amorphous In-Zn-O with In:Zn = 1:3, In atom (bonded to 6 O; 3.95 Å from the defect) at an O vacancy (charge 0; the missing O was bonded to 2 In and 2 Zn; nearest metals Zn at 1.6 Å, Zn at 1.8 Å, In at 1.9 Å, In at 2.8 Å and Zn at 2.9 Å); r²SCAN (remark: such values missed their lab check, which had only other elements; a learned potential made the glass; the sign means little, as η is near 1); quadrupole coupling C_Q of ¹¹⁵In: 162 MHz; field-gradient asymmetry η: 0.93
cubic Sc$_2$O$_3$, F-for-O substitution (FO), global-minimum configuration found for each charge state; r²SCAN (remark: the supercell may bias an open shell's anisotropy; not checked against measurements); slope of the formation energy with tensile biaxial strain in the (001) plane (charge 0, minimum over orientations): -54 meV/%; slope of the formation energy with tensile biaxial strain in the (001) plane (charge 0, maximum over orientations): -39 meV/%; slope of the formation energy with tensile strain under uniaxial stress along [110] (charge 0, minimum over orientations): -26 meV/%; slope of the formation energy with tensile strain under uniaxial stress along [110] (charge 0, maximum over orientations): -7 meV/%
a-SiO$_2$ surface, OH coverage 4.1 nm⁻², reaction O-H* + Si(nPr)Cl3 → O-Si(nPr)Cl2* + HCl (first ligand exchange), 1.45 nm² slab cell; r2SCAN+rVV10 (remark: one patch of a glass that a learned potential made); zero-point correction to the activation barrier (from the adsorbed state): -0.02 eV; zero-point correction to the transition-state energy (relative to the separated reactants): 0.00 eV; zero-point correction to the adsorption energy before reaction: 0.02 eV; zero-point correction to the reaction energy (from the separated reactants to the separated products): -0.12 eV
β-Si$_3$N$_4$, P-for-Si substitution complexed with a C-for-Si substitution (PSi–CSi), charge -1, atom: P with 4 N at 1.54 to 1.69 Å, part of the defect; PBEsol ΔSCF on r2SCAN geometries (remark: such values missed their lab check, which had only other elements); core-level P 2p binding-energy shift (relative to P on Si's site at charge +1): -1.86 eV
wurtzite AlN alloyed with Lu at 33.3% of the cation sites, -1% biaxially strained (0001) film, disorder represented by a single Al$_{32}$Lu$_{16}$N$_{48}$ SQS, concerted polarization flip through the flat-layered hexagonal structure; PBEsol (remark: not checked against measurements); switching barrier: 346.7 meV per formula unit; energy of the reversed state relative to the start, with the dopants left in place: 2.1 meV per formula unit; spontaneous polarization (half the charge switched along c): 114.2 μC/cm²
h-BN (space group P63/mmc), Ir on B's site; DD-RSH-CAM; zero phonon line (electron capture at charge +1): 4.51 eV; relaxation energy (electron capture at charge +1): 0.66 eV; mean phonon energy (electron capture at charge +1): 99 meV; classical barrier to nonradiative capture (electron capture at charge +1): 5.61 eV; emission peak if radiative (electron capture at charge +1): 3.85 eV; emission width at 300 K (electron capture at charge +1): 0.62 eV
upward diffusion of subsurface hydrogen at the Ni/Si-terminated (111) facet of NiSi, axes b < a < c, the most weakly bound atom of an adsorbed layer of 10.4 H atoms/nm² (8 per cell), with the others left on the surface, from its most stable site 2.15 to 4.3 Å deep to that up to 2.15 Å deep; r2SCAN+rVV10 on rescaled rev-vdW-DF2 geometries (remark: not checked against measurements); overall barrier (without zero-point energy): 0.39 eV
phosphosilicate glass with one P to eight Si (modelled as Si32P4O74), reaction P-O + H2O → P-OH + H-O of one molecule with one P-O bond, at one 1.54 Å bond picked as typical, with the attacked P bonded to 4 O, and the leaving O to 1 P and 1 Si at an angle of 157° to the bond, before the molecule comes; r2SCAN+rVV10 (remark: the glass is a bond-switching model); Bader charge of the attacked P: 3.77 e; Bader charge of the leaving O: -1.61 e